Simulation summary

harmonic transition-state theory on rev-vdW-DF2 gives Si2H6* dissociation to 2 SiH3* on the Mo(110) surface covered with 1.7 (CH3)3CN per nm² (in-plane cell area 1.75 nm²) (remark: this method missed its lab check on clean surfaces' barriers; the path may rise further; only an estimate, as no saddle converged; further bonds break past the saddle) a log10 of the unblocked reaction probability per gas-surface encounter at 300 °C (no blocking by the layer) of -6.1. harmonic transition-state theory on r2SCAN+rVV10//rev-vdW-DF2 gives the reaction Ru(CH2CHCHCH2)(PhEt)* → Ru(CH2CHCHCH2)* + PhEt* on Ru(0001) precovered with 5.0 O per nm² (1.59 nm² cell, PhEt: ethylbenzene) (remark: the same calculation in rev-vdW-DF2 missed its lab check on clean surfaces' barriers; may be too fast, as any rise to the separated fragments isn't counted) a log10 of the unblocked reaction probability per gas-surface encounter at 300 °C (no blocking by the layer) of 0.0. harmonic transition-state theory on r2SCAN+rVV10//rev-vdW-DF2 predicts that the reaction Rh(cod)(Cp)* → Rh(cyclo[CCHCHCHCH])(cod)* + H* on Rh(211) precovered with 11.2 H per nm² (1.78 nm² cell, cod: 1,5-cyclooctadiene) (remark: the same calculation in rev-vdW-DF2 missed its lab check on clean surfaces' barriers; the slab's lower magnetic state isn't used; may be too fast, as any rise to the separated fragments isn't counted) has a log10 of the unblocked reaction probability per gas-surface encounter at 300 °C (no blocking by the layer) of 0.0. harmonic transition-state theory on rev-vdW-DF2 gives the reaction Ir(MeCp)(cod)* → Ir(cod)* + (MeCp)* on Ir(211) precovered with 7.7 NH per nm² (1.82 nm² cell, cod: 1,5-cyclooctadiene) (remark: this method missed its lab check on clean surfaces' barriers; any barrier to entering the layer is left out; may be too fast, as any rise to the separated fragments isn't counted) a log10 of the unblocked reaction probability per gas-surface encounter at 300 °C (no blocking by the layer) of -5.8.